[PET-OMat-S (machine-learned potential)] AgIn2PSe2 (space group I-4m2): formation energy = -0.36 eV per atom
[HSE06] ordered Si0.5Sn0.5 (space group P4122, tetragonal): formation energy = 0.16 eV per atom
[r2SCAN] GaIn2B2P4N (space group Imm2, orthorhombic): formation energy = -0.12 eV per atom
[MACE-MPA-0 (machine-learned potential)] Lu4AuCu2Ga (space group R-3m, rhombohedral): formation energy = -0.53 eV per atom